Simulation summary

Cu10Hg4AlGa (space group Cmmm) by r2SCAN meta-GGA (remark: doubtful: the cell and its end members may not have kept one structure) → energy of mixing ΔE_mix (reference states: Cu5Hg2Al and Cu5Hg2Ga, both in space group I4/mmm) 0.173 meV/atom